am-InGaZnO$_4$, O atom (neighbours Ga at 1.96 Å (which has 5 O), Ga at 2.07 Å (5 O), In at 2.21 Å (5 O), In at 2.22 Å (6 O); 3.74 Å from the defect) at interstitial H (charge -1; as H on metal; nearest metals Ga at 1.7 Å, Zn at 1.8 Å, Ga at 2.9 Å, Zn at 2.9 Å and Ga at 3.2 Å) by HSE06 ΔSCF on r2SCAN geometries (remark: not checked against measurements; a learned potential made the glass; usually not the lowest form at this charge; without the cell's charged background, about 0.2 eV higher per unit of positive charge) => O 1s binding energy relative to the average for oxygen in the defect-free film -0.11 eV